{"compound": "(0001)-oriented β-Si₃N₄ with surface concentrations of 6.0 × 10¹⁴ NH₂/cm² and 6.0 × 10¹⁴ NH/cm²", "system": "Cl atom (bonded to Si; one of 2 alike) of intact adsorbed SiCl2, 0.67 nm⁻² coverage", "method": "HSE06 ΔSCF on r2SCAN+rVV10 geometries", "remark": "not checked against measurements; at best metastable, as a reacted form is lower", "EB(Cl 2p3/2) − EB(Cl 2p3/2, Cl bonded to Si in SiCl₂ gas) [eV]": -3.49}